DFT results

Compound & Space group & System & Method & Remark & Result & lab value \\
\hline
Ti2GaAl & Pmmm & (110) surface, 9.3 Å film & GGA-PBE & - & average nearest-neighbour interatomic distance 2.774 Å; z$_{max}$ − z$_{min}$ of the slab's atomic positions 7.142 Å; minimum distance between any two atoms 2.755 Å & - \\
orthorhombic MnFe$_2$Co$_2$ & Immm & (0 0 1) surface, 12.3 Å film & r²SCAN+rVV10 & doubtful: it includes the strain energy of another functional's geometry & specific surface energy 2.96 J/m^2 & - \\
BP & P63/mmc & sheet, 1 layer & PET-OMat-S (machine-learned potential) & doubtful: it includes the strain energy of another functional's geometry & formation energy per atom -0.04 eV per atom & - \\
Janus SnSSe & P3m1 & sheet, 4 layers & PBEsol+D3(BJ) & doubtful: the gap is so narrow that the bands may be inverted & average electron effective mass 0.33 m0 & - \\
monoclinic BiSbTe$_3$ & P2/m & - & r²SCAN0 & doubtful: it includes the strain energy of another functional's geometry & ΔE$_{mix}$ vs. R$\bar{3}$m Bi$_2$Te$_3$ and R$\bar{3}$m Sb$_2$Te$_3$ 3.293 meV per atom & - \\
tetragonal ordered CuIn$_{0.5}$Ga$_{0.5}$Se$_2$ & I$\bar{4}$ & gallium-site cadmium, 1 in 4 & MACE-MPA-0 (machine-learned potential) & - & ΔE$_{sub}$ 0.31 eV & - \\
rhombohedral ordered ZnSe$_{0.5}$Te$_{0.5}$ & R3m & selenium-site iodine, 1 in 7 & SCAN & - & computed widest band gap in the vicinity of the Fermi level 0.965 eV; computed occupied-unoccupied gap 0.000 eV & undoped ZnSe0.5Te0.5 (alloy, F-43m): band gap 2.3 eV \\
monoclinic ordered AgMg$_2$GaSe$_{3.5}$S$_{0.5}$ & Pm & - & mBJ & doubtful & directional harmonic mean hole mass ⟨1/m$_h$*⟩⁻¹ 1.654 m0 & - \\
tetragonal ordered ScAuSn$_{0.5}$Ge$_{0.5}$ & P$\bar{4}$m2 & neutral tin interstitial, 24-atom cell, from the pure elements & r²SCAN & - & E$_f$ 2.56 eV & - \\
Zn (zinc) & - & (0001) slab, about 7 Å thick, with Ag for the outermost Zn & GGA-PBEsol & - & average nearest-neighbour interatomic distance 2.612 Å; thickness excluding van der Waals radii 4.868 Å; separation between a replacement atom and the closest atom in the rest of the thin film 2.863 Å & - \\
Al3P2As & P3m1 & (11-20) surface, 5.9 Å film & HSE & - & computed minimum direct band gap 1.122 eV & - \\
C15 HfW2 & Fd-3m & Na substituting for Hf, 1 in 8 & GGA-PBEsol & - & cell length a 7.544 Å; average distance from the impurity site to the 16 nearest atoms 3.173 Å; ΔV/V (per-atom volumes) 0.102 % & - \\